Calculated properties

* Al1 Ga3 N4 (space group Amm2, orthorhombic), +1.5% uniaxial strain along [001]: DD-PBE0 computed VBM–CBM gap 3.6 eV; vs measured: Al0.25Ga0.75N (alloy): optical gap = 4.2 eV (film, nanostructure, 10 K, approximate absorption edge, waveguide layer in GaN quantum dot heterostructure, photoluminescence excitation)
* HgSe (space group Pnma), -1.5% biaxial strain in the (100) plane: r2SCANh computed VBM–CBM gap 0.8 eV; vs measured: unstrained HgSe (F-43m): band gap = 0.0 eV (zero-gap material)
* Ca2 Mg1 Se3 (space group Cc, monoclinic): HSE06 computed VBM–CBM gap 3.9 eV
* H6 Ir1 La1 (space group R-3m, rhombohedral), -2.4% biaxial strain in the (11-20) plane: HSE06 computed VBM–CBM gap 3.3 eV
* lutetium monotelluride (space group P4/nmm, tetragonal): HISS computed VBM–CBM gap 0.0 eV
* Al3 Ga1 Se1 Te5 (space group Pm, monoclinic): HSE06 computed VBM–CBM gap 0.5 eV
* Y3GaO (space group Pm-3m): BEEF-vdW computed VBM–CBM gap 0.0 eV
* KAsO3 (space group R-3): GW (G0W0@r2SCAN) computed VBM–CBM gap 5.9 eV